Calculated properties

compound; system; functional; remark; result
aqueous cleavage of the Ti-N bond of Ti(OH)3-NH2 (a cluster model of the oxidised surface of a nitride of Ti) by HO2⁻ (keeping its O-O bond); plus 3 explicit H2O, etchant conc. 1 M, route beginning with attachment of the incoming group to the metal; r²SCAN-D4/SMD//B3LYP-D4; "this method missed its lab check; the metal has fewer neighbors than in many solids, so may react far more easily than its film; the metal may hold too few waters; ωB97M-V's barriers on metals are below measured ones"; "free energy of activation ΔG_act (25 °C, max. rise from reactants or any prior minimum) 35.5 kJ/mol; log10 of the pseudo-first-order Eyring rate constant per bond in s⁻¹ at 25 °C and 1 mol/L etchant 6.6"
the aqueous oxidation of the Si-Ge bond of Si(GeH3)(OH)2-GeH3 (a cluster model of SiGe) by H2O2 with F⁻; 3 further explicit waters, etchant at 1 mol/L, its parts already together, multistep oxidation; r²SCAN-D4/SMD//B3LYP-D4; "this method missed its lab check; ωB97M-V's barriers for Ge and SiGe are far above those from measured etch rates"; "free energy of activation ΔG_act (25 °C, max. rise from reactants or any prior minimum) 32.3 kJ/mol; base-10 logarithm of the per-bond Eyring rate in s⁻¹ at 25 °C and a pre-associated etchant concentration of 1 mol L⁻¹ 7.1"
aqueous cleavage of the Si-N bond of Si(OH)3-N(SiH3)2 (a cluster model of silicon nitride) by HO2⁻ (keeping its O-O bond); 3 extra explicit H2O, [etchant] = 1 M, associative pathway; ωB97M-V/SMD//B3LYP-D4; "this method missed its lab check; ωB97M-V's Si-N barriers are far below those from measured etch rates"; "free energy of activation ΔG_act (25 °C, max. rise from reactants or any prior minimum) 69.1 kJ/mol; log10 of the pseudo-first-order Eyring rate constant per bond in s⁻¹ at 25 °C and 1 mol/L etchant 0.7; base-10 logarithm of the second-order rate constant per bond in L/(mol·s) from the Eyring equation at 25 °C and infinite dilution 3.7"
Si–N bond cleavage by H3PO4 at Si(OH)2-NH in the Si(OH)2NH(SiH2NH)3 ring (silicon nitride cluster model) in aqueous solution; 3 extra explicit H2O, [etchant] = 1 M, associative pathway; LC-ωPBE-D3(BJ)/SMD//B3LYP-D4; "this method missed its lab check; ωB97M-V's Si-N barriers are far below those from measured etch rates"; "free energy of activation ΔG_act (25 °C, max. rise from reactants or any prior minimum) 35.0 kJ/mol; log10 of the pseudo-first-order Eyring rate constant per bond in s⁻¹ at 25 °C and 1 mol/L etchant 6.7"
NH2OH-induced W-O bond rupture in the WO2(OH)-OWO2OH cluster model of WO3 in aqueous media with the reagent's O as the donor atom; explicit solvation by 3 extra H2O, etchant conc. 1 M, alternate mechanism to the lowest found, via initial addition of the new ligand to the metal; PBE0-D3(BJ)/SMD//B3LYP-D4; "this method missed its lab check; the metal has fewer neighbors than in many solids, so may react far more easily than its film; the metal may hold too few waters; ωB97M-V's barriers on metals are below measured ones; forms with a further bridge, which can be much lower, were left out"; free energy of activation ΔG_act (25 °C, max. rise from reactants or any prior minimum) 55.4 kJ/mol
aqueous cleavage of the Sb-O bond of Sb(OH)2-OSb(OH)2 (a cluster model of the native oxide of a III-V compound of Sb) by acid hydrolysis with H3O⁺; associative alternative to the lowest reaction path identified, at 1 M etchant with 3 more explicit waters; LC-ωPBE-D3(BJ)/SMD//B3LYP-D4; "this method missed its lab check; rough, as a constrained structure stands in for a saddle; probably too high, as the hydronium must stay beside the bond"; free energy of activation ΔG_act (25 °C, max. rise from reactants or any prior minimum) 27.8 kJ/mol
aqueous-phase Si-N cleavage by HF + AcOH in Si(OH)3-N(SiH3)2 (SiN cluster model); associative reaction path, 1 M etchant as a preformed complex, 3 added explicit waters; LC-ωPBE-D3(BJ)/SMD//B3LYP-D4; "this method missed its lab check; ωB97M-V's Si-N barriers are far below those from measured etch rates"; "free energy of activation ΔG_act (25 °C, max. rise from reactants or any prior minimum) 65.3 kJ/mol; base-10 logarithm of the per-bond Eyring rate in s⁻¹ at 25 °C and a pre-associated etchant concentration of 1 mol L⁻¹ 1.4"
breaking of the Si-N bond by HF2⁻(aq) in SiN_x modeled as the cluster Si(NH2)2(OH)-NHSiH3; 3 extra explicit H2O, [etchant] = 1 M, associative pathway; LC-ωPBE-D3(BJ)/SMD//B3LYP-D4; "this method missed its lab check; probably overstates the barrier, as another protonated group would leave first; ωB97M-V's Si-N barriers are far below those from measured etch rates"; "free energy of activation ΔG_act (25 °C, max. rise from reactants or any prior minimum) 79.5 kJ/mol; log10 of the pseudo-first-order Eyring rate constant per bond in s⁻¹ at 25 °C and 1 mol/L etchant -1.1"
rupture of the Si–N linkage of SiH(OH)2–NHSiH3 (a molecular model of silicon nitride) on reaction with the F⁻ ion in water; associative alternative to the lowest reaction path identified, at 1 M etchant with 3 more explicit waters; PBE0-D3(BJ)/SMD//B3LYP-D4; "this method missed its lab check; ωB97M-V's Si-N barriers are far below those from measured etch rates"; free energy of activation ΔG_act (25 °C, max. rise from reactants or any prior minimum) 64.8 kJ/mol
Si–Si oxidation by HO2⁻(aq) in silicon modeled as the SiF3-SiH3 cluster; 3 additional explicit water molecules, 1 M etchant, stepwise oxidation; DLPNO-CCSD(T)/CBS//B3LYP-D4 plus ωB97M-V/SMD solvation; this method missed its lab check; "free energy of activation ΔG_act (25 °C, max. rise from reactants or any prior minimum) 77.2 kJ/mol; log10 of the pseudo-first-order Eyring rate constant per bond in s⁻¹ at 25 °C and 1 mol/L etchant -0.7"
oxidation of the Ge-Si bond in the SiGe cluster model GeH(SiH3)(OH)-SiH3 by aqueous peracetic acid; 3 additional explicit water molecules, 1 M etchant, stepwise oxidation; ωB97M-V/SMD//B3LYP-D4; "this method missed its lab check; ωB97M-V's barriers for Ge and SiGe are far above those from measured etch rates"; "free energy of activation ΔG_act (25 °C, max. rise from reactants or any prior minimum) 76.2 kJ/mol; log10 of the pseudo-first-order Eyring rate constant per bond in s⁻¹ at 25 °C and 1 mol/L etchant -0.6; base-10 logarithm of the second-order rate constant per bond in L/(mol·s) from the Eyring equation at 25 °C and infinite dilution -0.6"
aqueous cleavage of the Si-O bond of Si(CH3)3-OSiH3 (a cluster model of a low-k organosilicate) by water (helped by acetic acid); microsolvated by 3 additional H2O, c(etchant) = 1 mol/L, direct path without an adduct; LC-ωPBE-D3(BJ)/SMD//B3LYP-D4; this method missed its lab check; "free energy of activation ΔG_act (25 °C, max. rise from reactants or any prior minimum) 101.7 kJ/mol; log10 of the pseudo-first-order Eyring rate constant per bond in s⁻¹ at 25 °C and 1 mol/L etchant -5.0"
Si–N bond cleavage in the silicon oxynitride cluster model Si(NHSiH3)(OSiH3)(OH)-NHSiH3 by HF in aqueous solution; associative alternative to the lowest reaction path identified, at 1 M etchant with 3 more explicit waters; ωB97M-V/C-PCM//B3LYP-D4; "this method missed its lab check; ωB97M-V's Si-N barriers are far below those from measured etch rates"; free energy of activation ΔG_act (25 °C, max. rise from reactants or any prior minimum) 57.5 kJ/mol
Si–N bond rupture upon HCl attack on the silicon nitride model compound SiF3-N(SiH3)2 in aqueous media; 3 more waters included explicitly, 1 mol dm⁻³ etchant with its components already associated, proceeds associatively, not by the lowest path found; DLPNO-CCSD(T)/CBS//B3LYP-D4 plus ωB97M-V/SMD solvation; "this method missed its lab check; ωB97M-V's Si-N barriers are far below those from measured etch rates"; free energy of activation ΔG_act (25 °C, max. rise from reactants or any prior minimum) 60.5 kJ/mol
aqueous cleavage of the Si-O bond of SiF-O at a corner of the cage Si4O6, whose other corners bear H (a cluster model of SiO2) by HF; 3 extra explicit H2O, [etchant] = 1 M, associative pathway; r²SCAN-D4/SMD//B3LYP-D4; this method missed its lab check; "free energy of activation ΔG_act (25 °C, max. rise from reactants or any prior minimum) 34.9 kJ/mol; log10 of the pseudo-first-order Eyring rate constant per bond in s⁻¹ at 25 °C and 1 mol/L etchant 6.7"
Si–Si bond breaking by F⁻ attack on Si(SiH3)2(OH)-SiH3 in water (cluster model for Si); no further explicit waters, etchant at 1 mol/L, associative path; ωB97M-V/C-PCM//B3LYP-D4; "this method missed its lab check; with so few waters the separated reactants lie too high, so the etchant seems too reactive"; "free energy of activation ΔG_act (25 °C, max. rise from reactants or any prior minimum) 26.9 kJ/mol; log10 of the pseudo-first-order Eyring rate constant per bond in s⁻¹ at 25 °C and 1 mol/L etchant 8.1"
Si(NH2)-NH + H3PO4 reaction (aq, Si–N cleavage, corner site of the Si4(NH)6 cage model of silicon nitride, other corners bearing H); microsolvated by 3 additional H2O, c(etchant) = 1 mol/L, direct path without an adduct; ωB97M-V/SMD//B3LYP-D4; "this method missed its lab check; ωB97M-V's Si-N barriers are far below those from measured etch rates"; "free energy of activation ΔG_act (25 °C, max. rise from reactants or any prior minimum) 17.0 kJ/mol; log10 of the pseudo-first-order Eyring rate constant per bond in s⁻¹ at 25 °C and 1 mol/L etchant 9.8"
aqueous Ge(OH)2F-SiH3 + OH⁻ reaction (Ge–Si cleavage, SiGe cluster model); associative alternative to the lowest reaction path identified, at 1 M etchant with 3 more explicit waters; ωB97M-V/SMD//B3LYP-D4; "this method missed its lab check; ωB97M-V's barriers for Ge and SiGe are far above those from measured etch rates"; free energy of activation ΔG_act (25 °C, max. rise from reactants or any prior minimum) 118.2 kJ/mol
acetic acid-induced Si–O scission in Si(OSiH3)F2-OSiH3 (a cluster mimicking SiO2) in aqueous medium; 3 extra explicit H2O, [etchant] = 1 M, associative pathway; ωB97M-V/C-PCM//B3LYP-D4; this method missed its lab check; "free energy of activation ΔG_act (25 °C, max. rise from reactants or any prior minimum) 80.3 kJ/mol; log10 of the pseudo-first-order Eyring rate constant per bond in s⁻¹ at 25 °C and 1 mol/L etchant -1.3"
Al–N bond cleavage in Al(OH)2(H2O)-NHAl(OH)2(H2O) (a cluster model of AlN) by Cl⁻ in aqueous solution; plus 3 explicit H2O, etchant conc. 1 M, route beginning with attachment of the incoming group to the metal; LC-ωPBE-D3(BJ)/SMD//B3LYP-D4; "this method missed its lab check; the metal has fewer neighbors than in many solids, so may react far more easily than its film; the metal may hold too few waters; ωB97M-V's barriers on metals are below measured ones; forms with a further bridge, which can be much lower, were left out"; "free energy of activation ΔG_act (25 °C, max. rise from reactants or any prior minimum) 56.7 kJ/mol; log10 of the pseudo-first-order Eyring rate constant per bond in s⁻¹ at 25 °C and 1 mol/L etchant 2.9"
reaction Zr(OH)3-OZr(OH)3 + HO2⁻ (aq, Zr-O cleavage, anion O-O bond kept, ZrO2 cluster model); plus 3 explicit H2O, etchant conc. 1 M, route beginning with attachment of the incoming group to the metal; r²SCAN-D4/SMD//B3LYP-D4; "this method missed its lab check; the metal has fewer neighbors than in many solids, so may react far more easily than its film; the metal may hold too few waters; ωB97M-V's barriers on metals are below measured ones; forms with a further bridge, which can be much lower, were left out"; "free energy of activation ΔG_act (25 °C, max. rise from reactants or any prior minimum) 45.9 kJ/mol; log10 of the pseudo-first-order Eyring rate constant per bond in s⁻¹ at 25 °C and 1 mol/L etchant 4.8"
aqueous oxidation of the Si-H bond of Si(SiH3)3-H (a cluster model of silicon) by H2O2 with H3O⁺; 1 mol dm⁻³ preassociated etchant, 3 further water molecules treated explicitly, oxidation in one elementary step; r²SCAN-D4/SMD//B3LYP-D4; this method missed its lab check; "free energy of activation ΔG_act (25 °C, max. rise from reactants or any prior minimum) 83.7 kJ/mol; base-10 logarithm of the per-bond Eyring rate in s⁻¹ at 25 °C and a pre-associated etchant concentration of 1 mol L⁻¹ -1.9"
acidic Si–C hydrolysis (cluster: Si(OH)F2-CH3, model for: low-k SiCOH, etchant: aq. H3O⁺); associative alternative to the lowest reaction path identified, at 1 M etchant with 3 more explicit waters; r²SCAN-D4/SMD//B3LYP-D4; "this method missed its lab check; probably too high, as the hydronium must stay beside the bond"; free energy of activation ΔG_act (25 °C, max. rise from reactants or any prior minimum) 173.5 kJ/mol
Si–N bond rupture upon H2SO4 attack on the silicon nitride model compound SiF3-NHSiH3 in aqueous media; associative reaction path, 1 M etchant as a preformed complex, 3 added explicit waters; ωB97M-V/SMD//B3LYP-D4; "this method missed its lab check; rough, as its top isn't a saddle; ωB97M-V's Si-N barriers are far below those from measured etch rates"; "Gibbs energy of activation at 25 °C taken as the largest increase from the reactants or any preceding minimum on or off the reaction path 46.9 kJ/mol; base-10 logarithm of the per-bond Eyring rate in s⁻¹ at 25 °C and a pre-associated etchant concentration of 1 mol L⁻¹ 4.6"